Calculated properties

1. Au2La2Sr (space group P4/mbm): r2SCAN meta-GGA plasma energy 2.60 eV, Fermi velocity vF (rms) 2.40 ×10⁵ m/s, product of resistivity and mean free path 20.0 ×10⁻¹⁶ Ω m², smallest principal plasma frequency 2.50 eV, largest intraband plasma frequency 2.65 eV, figure of merit ρλ along the optimal transport axis 19.9 ×10⁻¹⁶ Ω m²
2. Cs3Dy2NdTe6 (space group C2/m): r²SCAN+rVV10 electron band mass 0.46 m₀
3. AgNiBr4 (space group P2/m): r²SCAN+U+rVV10 g(EF) 0.45 per eV per atom
4. Cu2Ga3Mg3 (space group Cmcm): r2SCAN meta-GGA real part of the dielectric function at 633 nm -16, optical dielectric constant (imaginary part, 633 nm) 21